Calculated properties

compound; space group; theory; result
K₃Na₂Br₅; #139; MS0; reciprocal of the direction-averaged inverse hole effective mass 1.614 m_e
Li₂HfF₆; #162; PET-OMAD-S (machine-learned potential); "stiffness matrix element C44 45.50 GPa; polycrystalline Poisson's ratio ν (Hill average) 0.240; longitudinal sound speed in the polycrystalline material 4.602 km/s; shear sound speed (polycrystalline) 2.691 km/s; elastic Debye temperature θD 400.4 K"